Computed values

With SCAN+rVV10, we obtain for CuHgF$_{5}$ (space group C2/m, no. 12) a net moment of 0.3 μB per atom. Calculations on Fe$_{8}$Ag (space group I4/mmm, no. 139) (-2.4% biaxial strain in the (001) plane) with EAM (force field) yield a volume of 12 Å³ per atom. Calculations on lead zirconium oxide (space group Amm2, no. 38) with r2SCAN+SOC yield a hole mass (harmonic mean over directions) of 0.613 m_e. Calculations on Ca$_{2}$RhZnO$_{6}$ (space group C2/m, no. 12) (at 2.5 GPa) with PBEsol yield a density of states within about 0.2 eV of the Fermi level of 0.431 states/eV per atom, a spin polarisation near the Fermi level of -11.03 % and a largest spin moment on one atom of 1.187 μB.